Zr2NiIr (space group No. 38) / DFT (r2SCAN) / C_abs/V of a small sphere in water (400–700 nm) 13 μm²/μm³ / C_abs/V of a small sphere in water (700–1350 nm) 4.7 μm²/μm³
Ca5Sn2P6 (space group No. 55) / DFT (r2SCAN) / VB1–VB2 splitting 0.00 eV
RbSr2IO6 (space group No. 148) / r2SCAN + spin-orbit coupling / r2SCAN gap with SOC 3.42 eV
Ba3CeCrS6 (space group R-3c) / r2SCAN+rVV10 / depth of the other spin channel's band edge below the valence band maximum 1.82 eV / width of the fully spin-polarized energy window above the CBM 0.06 eV
Y3GaTe2 (space group Immm) / r2SCAN+rVV10 / E_f -1.34 eV per atom
Hf3GeO8 (space group No. 215) / DFT (r2SCAN) / B0 248 GPa
C6H6O2S (space group No. 14) / r2SCAN+rVV10 / B0 14 GPa
La6Sn2NF (space group No. 225) / r2SCAN+rVV10 / Sn 5p orbital occupancy per atom 2.9 / centre of gravity of the occupied Sn 5p states with respect to the Fermi energy -2.08 eV / N 2p orbital occupancy per atom 3.7 / centre of gravity of the occupied N 2p states with respect to the Fermi energy -3.82 eV / F 2p orbital occupancy per atom 5.3 / centre of gravity of the occupied F 2p states with respect to the Fermi energy -9.04 eV
Cs4KPu3Cl12 (space group Im-3m) / r2SCAN+rVV10 / density of states at the Fermi level with spin-orbit coupling 0.42 per eV per atom
Mg2Pd2In3 (space group No. 12) / DFT (r2SCAN) / C46 1.4 GPa
C19H18N2O (space group No. 2) / r2SCAN+rVV10 / electric field gradient (EFG) Vzz at oxygen nuclei 16.7 ×10²¹ V/m² / asymmetry parameter of the electric field gradient at O 0.74 / magnitude of CQ(O) 10.3 MHz / highest nuclear quadrupole resonance frequency of oxygen 2.85 MHz
Cr3Ni2N (space group P4132) / DFT (r2SCAN) / d ln μ/d ln V of the magnetic moment μ 1.91 / bulk modulus B 155 GPa